First-principles data

r²SCAN + Boltzmann transport with a constant relaxation time gives MoSn2 [P6222] (r2SCAN structure) (remark: this method missed its lab check on Hall coefficients for a constant mean free path; so anisotropic that a polycrystal's value can lie far from the mean) an ordinary Hall coefficient for B ∥ a and ω_cτ ≪ 1 at 295 K (R_H < 0 for electrons) of 15.5 ×10⁻¹⁰ m³/C, a low-field ordinary Hall coeff. (295 K, B ∥ c, n-type negative) of -8.31 ×10⁻¹⁰ m³/C and a directionally averaged low-field Hall coefficient R_0 at T = 295 K of 7.53 ×10⁻¹⁰ m³/C.
LAK + Boltzmann transport with a constant relaxation time gives C15b Laves phase MgCu4Sn (r2SCAN structure) (remark: the same calculation in r2SCAN missed its lab check on Hall coefficients for a constant mean free path; the mean Hall coefficient's sign depends on the scattering that is assumed) a low-field ordinary Hall constant at 295 K (positive if hole-like) of -2.71 ×10⁻¹⁰ m³/C.
LAK + Boltzmann transport with a constant relaxation time gives Nb5Ni4P4 [I4/m] (r2SCAN structure) (remark: the same calculation in r2SCAN missed its lab check on Hall coefficients for a constant mean free path; a component's sign depends on the scattering that is assumed) an ordinary Hall coefficient for B ∥ a and ω_cτ ≪ 1 at 295 K (R_H < 0 for electrons) of 1.30 ×10⁻¹⁰ m³/C, a low-field ordinary Hall coeff. (295 K, B ∥ c, n-type negative) of -0.161 ×10⁻¹⁰ m³/C and a directionally averaged low-field Hall coefficient R_0 at T = 295 K of 0.815 ×10⁻¹⁰ m³/C.
RPBE + Boltzmann transport with electron-phonon scattering gives L12 LuPd3 (remark: the same calculation in r2SCAN missed its lab check on Hall coefficients for a constant mean free path) a low-field ordinary Hall constant at 295 K (positive if hole-like) of 0.954 ×10⁻¹⁰ m³/C and a μ_Hall (T = 295 K, e-ph scattering only) of 9.2 cm²/Vs.
LAK + Boltzmann transport with a constant relaxation time predicts that niobium nickel boride (NbNiB2) [Pnma] (r2SCAN structure, axes b < a < c) (remark: the same calculation in r2SCAN missed its lab check on Hall coefficients for a constant mean free path; so anisotropic that a polycrystal's value can lie far from the mean) has an ordinary Hall coefficient for B ∥ a and ω_cτ ≪ 1 at 295 K (R_H < 0 for electrons) of -13.5 ×10⁻¹⁰ m³/C, an ordinary Hall coefficient R_0 at 295 K in a weak field parallel to b (negative for electron-like carriers) of 4.06 ×10⁻¹⁰ m³/C, a low-field ordinary Hall coeff. (295 K, B ∥ c, n-type negative) of 0.583 ×10⁻¹⁰ m³/C and a directionally averaged low-field Hall coefficient R_0 at T = 295 K of -2.96 ×10⁻¹⁰ m³/C.
r²SCAN + spin-orbit coupling + Boltzmann transport with a constant mean free path predicts that BaIrIn2 [Cmcm] (r2SCAN structure, axes a < c < b) (remark: the same calculation in r2SCAN missed its lab check; a component's sign depends on the scattering that is assumed; so anisotropic that a polycrystal's value can lie far from the mean) has an ordinary Hall coefficient for B ∥ a and ω_cτ ≪ 1 at 295 K (R_H < 0 for electrons) of 2.10 ×10⁻¹⁰ m³/C, an ordinary Hall coefficient R_0 at 295 K in a weak field parallel to b (negative for electron-like carriers) of 2.10 ×10⁻¹⁰ m³/C, a low-field ordinary Hall coeff. (295 K, B ∥ c, n-type negative) of 2.01 ×10⁻¹⁰ m³/C and a directionally averaged low-field Hall coefficient R_0 at T = 295 K of 2.07 ×10⁻¹⁰ m³/C.
PBEsol + Boltzmann transport with a constant mean free path gives CsCl-type PdCu (r2SCAN structure) (remark: the same calculation in r2SCAN missed its lab check; the mean Hall coefficient's sign depends on the scattering that is assumed) a low-field ordinary Hall constant at 295 K (positive if hole-like) of 1.70 ×10⁻¹⁰ m³/C.
PBEsol + Boltzmann transport with a constant mean free path gives titanium rhodium silicide (TiRhSi) [Pnma] (r2SCAN structure, axes b < a < c) (remark: the same calculation in r2SCAN missed its lab check; a component's sign depends on the scattering that is assumed) an ordinary Hall coefficient for B ∥ a and ω_cτ ≪ 1 at 295 K (R_H < 0 for electrons) of -0.379 ×10⁻¹⁰ m³/C, an ordinary Hall coefficient R_0 at 295 K in a weak field parallel to b (negative for electron-like carriers) of 2.28 ×10⁻¹⁰ m³/C, a low-field ordinary Hall coeff. (295 K, B ∥ c, n-type negative) of 0.551 ×10⁻¹⁰ m³/C and a directionally averaged low-field Hall coefficient R_0 at T = 295 K of 0.819 ×10⁻¹⁰ m³/C.
r²SCAN + spin-orbit coupling + Boltzmann transport with a constant mean free path predicts that YPdGa [Pnma] (r2SCAN structure, axes b < a < c) (remark: the same calculation in r2SCAN missed its lab check) has an ordinary Hall coefficient for B ∥ a and ω_cτ ≪ 1 at 295 K (R_H < 0 for electrons) of -1.10 ×10⁻¹⁰ m³/C, an ordinary Hall coefficient R_0 at 295 K in a weak field parallel to b (negative for electron-like carriers) of -1.95 ×10⁻¹⁰ m³/C, a low-field ordinary Hall coeff. (295 K, B ∥ c, n-type negative) of -0.205 ×10⁻¹⁰ m³/C and a directionally averaged low-field Hall coefficient R_0 at T = 295 K of -1.08 ×10⁻¹⁰ m³/C.
LAK + Boltzmann transport with a constant relaxation time gives Nb2SnC MAX phase [P63/mmc] (r2SCAN structure) (remark: the same calculation in r2SCAN missed its lab check on Hall coefficients for a constant mean free path; a component's sign depends on the scattering that is assumed) an ordinary Hall coefficient for B ∥ a and ω_cτ ≪ 1 at 295 K (R_H < 0 for electrons) of -3.46 ×10⁻¹⁰ m³/C, a low-field ordinary Hall coeff. (295 K, B ∥ c, n-type negative) of -0.141 ×10⁻¹⁰ m³/C and a directionally averaged low-field Hall coefficient R_0 at T = 295 K of -2.36 ×10⁻¹⁰ m³/C.
PBEsol + Boltzmann transport with a constant mean free path predicts that ScAgSn intermetallic [P-62m] (r2SCAN structure) (remark: the same calculation in r2SCAN missed its lab check; so anisotropic that a polycrystal's value can lie far from the mean) has an ordinary Hall coefficient for B ∥ a and ω_cτ ≪ 1 at 295 K (R_H < 0 for electrons) of -8.61 ×10⁻¹⁰ m³/C, a low-field ordinary Hall coeff. (295 K, B ∥ c, n-type negative) of 46.5 ×10⁻¹⁰ m³/C and a directionally averaged low-field Hall coefficient R_0 at T = 295 K of 9.77 ×10⁻¹⁰ m³/C.
LAK + Boltzmann transport with a constant relaxation time predicts that CaGa intermetallic [Cmcm] (r2SCAN structure, axes a < c < b) (remark: the same calculation in r2SCAN missed its lab check on Hall coefficients for a constant mean free path; the lattice has imaginary phonons at 295 K in one or more functionals; so anisotropic that a polycrystal's value can lie far from the mean) has an ordinary Hall coefficient for B ∥ a and ω_cτ ≪ 1 at 295 K (R_H < 0 for electrons) of 7.60 ×10⁻¹⁰ m³/C, an ordinary Hall coefficient R_0 at 295 K in a weak field parallel to b (negative for electron-like carriers) of -1.72 ×10⁻¹⁰ m³/C, a low-field ordinary Hall coeff. (295 K, B ∥ c, n-type negative) of -0.088 ×10⁻¹⁰ m³/C and a directionally averaged low-field Hall coefficient R_0 at T = 295 K of 1.93 ×10⁻¹⁰ m³/C.
r²SCAN + Boltzmann transport with a constant mean free path gives CaMgPd intermetallic [Pnma] (r2SCAN structure, axes b < a < c) (remark: this method missed its lab check; the bands' parts of the mean Hall coefficient nearly cancel, so unequal scattering could change even its sign) an ordinary Hall coefficient for B ∥ a and ω_cτ ≪ 1 at 295 K (R_H < 0 for electrons) of -1.80 ×10⁻¹⁰ m³/C, an ordinary Hall coefficient R_0 at 295 K in a weak field parallel to b (negative for electron-like carriers) of 0.029 ×10⁻¹⁰ m³/C, a low-field ordinary Hall coeff. (295 K, B ∥ c, n-type negative) of -0.899 ×10⁻¹⁰ m³/C and a directionally averaged low-field Hall coefficient R_0 at T = 295 K of -0.892 ×10⁻¹⁰ m³/C.
PBEsol + Boltzmann transport with electron-phonon scattering predicts that rock-salt titanium nitride (remark: the same calculation in r2SCAN missed its lab check on Hall coefficients for a constant mean free path) has a low-field ordinary Hall constant at 295 K (positive if hole-like) of -0.919 ×10⁻¹⁰ m³/C and a μ_Hall (T = 295 K, e-ph scattering only) of 6.7 cm²/Vs.
PBEsol + Boltzmann transport with a constant mean free path predicts that Lu3Ni2Ge3 [Cmcm] (r2SCAN structure, axes a < b < c) (remark: the same calculation in r2SCAN missed its lab check; so anisotropic that a polycrystal's value can lie far from the mean) has an ordinary Hall coefficient for B ∥ a and ω_cτ ≪ 1 at 295 K (R_H < 0 for electrons) of -2.82 ×10⁻¹⁰ m³/C, an ordinary Hall coefficient R_0 at 295 K in a weak field parallel to b (negative for electron-like carriers) of 6.68 ×10⁻¹⁰ m³/C, a low-field ordinary Hall coeff. (295 K, B ∥ c, n-type negative) of 9.71 ×10⁻¹⁰ m³/C and a directionally averaged low-field Hall coefficient R_0 at T = 295 K of 4.53 ×10⁻¹⁰ m³/C.
r²SCAN + Boltzmann transport with a constant mean free path predicts that scandium nickel carbide (Sc3NiC4) [Immm] (r2SCAN structure, axes a < b < c) (remark: this method missed its lab check; the mean Hall coefficient's sign depends on the scattering that is assumed; the bands' parts of the mean Hall coefficient nearly cancel, so unequal scattering could change even its sign; so anisotropic that a polycrystal's value can lie far from the mean) has an ordinary Hall coefficient for B ∥ a and ω_cτ ≪ 1 at 295 K (R_H < 0 for electrons) of -5.46 ×10⁻¹⁰ m³/C, an ordinary Hall coefficient R_0 at 295 K in a weak field parallel to b (negative for electron-like carriers) of 0.104 ×10⁻¹⁰ m³/C, a low-field ordinary Hall coeff. (295 K, B ∥ c, n-type negative) of 3.41 ×10⁻¹⁰ m³/C and a directionally averaged low-field Hall coefficient R_0 at T = 295 K of -0.651 ×10⁻¹⁰ m³/C.
r²SCAN + spin-orbit coupling + Boltzmann transport with a constant relaxation time gives barium nickel silicide (Ba2NiSi3) [P-62m] (r2SCAN structure) (remark: the same calculation in r2SCAN missed its lab check on Hall coefficients for a constant mean free path; the mean Hall coefficient's sign depends on the scattering that is assumed; so anisotropic that a polycrystal's value can lie far from the mean) an ordinary Hall coefficient for B ∥ a and ω_cτ ≪ 1 at 295 K (R_H < 0 for electrons) of 3.98 ×10⁻¹⁰ m³/C, a low-field ordinary Hall coeff. (295 K, B ∥ c, n-type negative) of 28.5 ×10⁻¹⁰ m³/C and a directionally averaged low-field Hall coefficient R_0 at T = 295 K of 12.2 ×10⁻¹⁰ m³/C.
r²SCAN + Boltzmann transport with a constant relaxation time gives YAu3 intermetallic [Pmmn] (r2SCAN structure, axes a < c < b) (remark: this method missed its lab check on Hall coefficients for a constant mean free path; the mean Hall coefficient's sign depends on the scattering that is assumed) an ordinary Hall coefficient for B ∥ a and ω_cτ ≪ 1 at 295 K (R_H < 0 for electrons) of -3.08 ×10⁻¹⁰ m³/C, an ordinary Hall coefficient R_0 at 295 K in a weak field parallel to b (negative for electron-like carriers) of -2.99 ×10⁻¹⁰ m³/C, a low-field ordinary Hall coeff. (295 K, B ∥ c, n-type negative) of 1.19 ×10⁻¹⁰ m³/C and a directionally averaged low-field Hall coefficient R_0 at T = 295 K of -1.63 ×10⁻¹⁰ m³/C.
r²SCAN + Boltzmann transport with a constant relaxation time predicts that lithium tantalum nitride (Li2Ta3N5) [C2/m] (r2SCAN structure, axes b < c < a) (remark: this method missed its lab check on Hall coefficients for a constant mean free path; so anisotropic that a polycrystal's value can lie far from the mean) has a directionally averaged low-field Hall coefficient R_0 at T = 295 K of -3.06 ×10⁻¹⁰ m³/C.
HSE06 + Boltzmann transport with a constant relaxation time predicts that FeSi-type rhenium monosilicide (r2SCAN structure) (remark: the same calculation in r2SCAN missed its lab check on Hall coefficients for a constant mean free path; the mean Hall coefficient's sign depends on the scattering that is assumed) has a low-field ordinary Hall constant at 295 K (positive if hole-like) of -0.426 ×10⁻¹⁰ m³/C.
PBEsol + Boltzmann transport with a constant mean free path predicts that NaTl [Cmcm] (r2SCAN structure, axes c < b < a) (remark: the same calculation in r2SCAN missed its lab check; a component's sign depends on the scattering that is assumed; so anisotropic that a polycrystal's value can lie far from the mean) has an ordinary Hall coefficient for B ∥ a and ω_cτ ≪ 1 at 295 K (R_H < 0 for electrons) of 0.960 ×10⁻¹⁰ m³/C, an ordinary Hall coefficient R_0 at 295 K in a weak field parallel to b (negative for electron-like carriers) of -5.51 ×10⁻¹⁰ m³/C, a low-field ordinary Hall coeff. (295 K, B ∥ c, n-type negative) of 0.956 ×10⁻¹⁰ m³/C and a directionally averaged low-field Hall coefficient R_0 at T = 295 K of -1.20 ×10⁻¹⁰ m³/C.
HSE06 + Boltzmann transport with a constant mean free path gives HfPtAl intermetallic [P-62m] (r2SCAN structure) (remark: the same calculation in r2SCAN missed its lab check; so anisotropic that a polycrystal's value can lie far from the mean) an ordinary Hall coefficient for B ∥ a and ω_cτ ≪ 1 at 295 K (R_H < 0 for electrons) of 5.24 ×10⁻¹⁰ m³/C, a low-field ordinary Hall coeff. (295 K, B ∥ c, n-type negative) of 6.22 ×10⁻¹⁰ m³/C and a directionally averaged low-field Hall coefficient R_0 at T = 295 K of 5.57 ×10⁻¹⁰ m³/C.
PBEsol + Boltzmann transport with a constant relaxation time predicts that α-tungsten (r2SCAN structure) (remark: the same calculation in r2SCAN missed its lab check on Hall coefficients for a constant mean free path; the mean Hall coefficient's sign depends on the scattering that is assumed) has a low-field ordinary Hall constant at 295 K (positive if hole-like) of 0.408 ×10⁻¹⁰ m³/C.
HSE06 + Boltzmann transport with a constant mean free path predicts that lanthanum telluride (La2Te5) [Cmcm] (r2SCAN structure, axes a < c < b) (remark: the same calculation in r2SCAN missed its lab check; without dispersion, so weakly bound layers or chains may lie too far apart; the mean Hall coefficient's sign depends on the scattering that is assumed; may not be converged; so anisotropic that a polycrystal's value can lie far from the mean; numerically unsure, as it hardly conducts in one direction) has an ordinary Hall coefficient for B ∥ a and ω_cτ ≪ 1 at 295 K (R_H < 0 for electrons) of -10.7 ×10⁻¹⁰ m³/C, an ordinary Hall coefficient R_0 at 295 K in a weak field parallel to b (negative for electron-like carriers) of 0.090 ×10⁻¹⁰ m³/C, a low-field ordinary Hall coeff. (295 K, B ∥ c, n-type negative) of 26.3 ×10⁻¹⁰ m³/C and a directionally averaged low-field Hall coefficient R_0 at T = 295 K of 5.23 ×10⁻¹⁰ m³/C.
HSE06 + Boltzmann transport with a constant mean free path predicts that BaCu2Ga intermetallic [R-3m] (r2SCAN structure) (remark: the same calculation in r2SCAN missed its lab check; so anisotropic that a polycrystal's value can lie far from the mean) has an ordinary Hall coefficient for B ∥ a and ω_cτ ≪ 1 at 295 K (R_H < 0 for electrons) of 2.19 ×10⁻¹⁰ m³/C, a low-field ordinary Hall coeff. (295 K, B ∥ c, n-type negative) of 3.84 ×10⁻¹⁰ m³/C and a directionally averaged low-field Hall coefficient R_0 at T = 295 K of 2.74 ×10⁻¹⁰ m³/C.
PBEsol + Boltzmann transport with a constant relaxation time predicts that La3B2N4 [Immm] (r2SCAN structure, axes a < b < c) (remark: the same calculation in r2SCAN missed its lab check on Hall coefficients for a constant mean free path; a component's sign depends on the scattering that is assumed; so anisotropic that a polycrystal's value can lie far from the mean) has an ordinary Hall coefficient for B ∥ a and ω_cτ ≪ 1 at 295 K (R_H < 0 for electrons) of -14.4 ×10⁻¹⁰ m³/C, an ordinary Hall coefficient R_0 at 295 K in a weak field parallel to b (negative for electron-like carriers) of 7.18 ×10⁻¹⁰ m³/C, a low-field ordinary Hall coeff. (295 K, B ∥ c, n-type negative) of -3.50 ×10⁻¹⁰ m³/C and a directionally averaged low-field Hall coefficient R_0 at T = 295 K of -3.58 ×10⁻¹⁰ m³/C.
LAK + Boltzmann transport with a constant relaxation time gives LuB2C [Pbam] (r2SCAN structure, axes c < a < b) (remark: the same calculation in r2SCAN missed its lab check on Hall coefficients for a constant mean free path; so anisotropic that a polycrystal's value can lie far from the mean) an ordinary Hall coefficient for B ∥ a and ω_cτ ≪ 1 at 295 K (R_H < 0 for electrons) of -0.836 ×10⁻¹⁰ m³/C, an ordinary Hall coefficient R_0 at 295 K in a weak field parallel to b (negative for electron-like carriers) of 2.07 ×10⁻¹⁰ m³/C, a low-field ordinary Hall coeff. (295 K, B ∥ c, n-type negative) of 3.20 ×10⁻¹⁰ m³/C and a directionally averaged low-field Hall coefficient R_0 at T = 295 K of 1.48 ×10⁻¹⁰ m³/C.
PBEsol + Boltzmann transport with a constant mean free path gives SrPdCd2 intermetallic [Cmcm] (r2SCAN structure, axes a < c < b) (remark: the same calculation in r2SCAN missed its lab check; the mean Hall coefficient's sign depends on the scattering that is assumed; so anisotropic that a polycrystal's value can lie far from the mean) an ordinary Hall coefficient for B ∥ a and ω_cτ ≪ 1 at 295 K (R_H < 0 for electrons) of -0.472 ×10⁻¹⁰ m³/C, an ordinary Hall coefficient R_0 at 295 K in a weak field parallel to b (negative for electron-like carriers) of -0.781 ×10⁻¹⁰ m³/C, a low-field ordinary Hall coeff. (295 K, B ∥ c, n-type negative) of 0.391 ×10⁻¹⁰ m³/C and a directionally averaged low-field Hall coefficient R_0 at T = 295 K of -0.287 ×10⁻¹⁰ m³/C.
HSE06 + Boltzmann transport with a constant mean free path gives vanadium gallium nitride (V3Ga2N) [P4132] (r2SCAN structure) (remark: the same calculation in r2SCAN missed its lab check; a lower, magnetic state may exist; the mean Hall coefficient's sign depends on the scattering that is assumed) a low-field ordinary Hall constant at 295 K (positive if hole-like) of 11.0 ×10⁻¹⁰ m³/C.
LAK + Boltzmann transport with a constant relaxation time predicts that ZrNiAl intermetallic [P-62m] (r2SCAN structure) (remark: the same calculation in r2SCAN missed its lab check on Hall coefficients for a constant mean free path; so anisotropic that a polycrystal's value can lie far from the mean) has an ordinary Hall coefficient for B ∥ a and ω_cτ ≪ 1 at 295 K (R_H < 0 for electrons) of -1.46 ×10⁻¹⁰ m³/C, a low-field ordinary Hall coeff. (295 K, B ∥ c, n-type negative) of 56.2 ×10⁻¹⁰ m³/C and a directionally averaged low-field Hall coefficient R_0 at T = 295 K of 17.7 ×10⁻¹⁰ m³/C.
r²SCAN + Boltzmann transport with a constant relaxation time predicts that hexagonal ScRuSi (r2SCAN structure) (remark: this method missed its lab check on Hall coefficients for a constant mean free path; the mean Hall coefficient's sign depends on the scattering that is assumed; so anisotropic that a polycrystal's value can lie far from the mean) has an ordinary Hall coefficient for B ∥ a and ω_cτ ≪ 1 at 295 K (R_H < 0 for electrons) of 8.37 ×10⁻¹⁰ m³/C, a low-field ordinary Hall coeff. (295 K, B ∥ c, n-type negative) of 16.6 ×10⁻¹⁰ m³/C and a directionally averaged low-field Hall coefficient R_0 at T = 295 K of 11.1 ×10⁻¹⁰ m³/C.
LAK + Boltzmann transport with a constant mean free path gives scandium nickel germanide (Sc3Ni4Ge4) [Immm] (r2SCAN structure, axes a < b < c) (remark: the same calculation in r2SCAN missed its lab check) an ordinary Hall coefficient for B ∥ a and ω_cτ ≪ 1 at 295 K (R_H < 0 for electrons) of 2.11 ×10⁻¹⁰ m³/C, an ordinary Hall coefficient R_0 at 295 K in a weak field parallel to b (negative for electron-like carriers) of 1.88 ×10⁻¹⁰ m³/C, a low-field ordinary Hall coeff. (295 K, B ∥ c, n-type negative) of 0.499 ×10⁻¹⁰ m³/C and a directionally averaged low-field Hall coefficient R_0 at T = 295 K of 1.50 ×10⁻¹⁰ m³/C.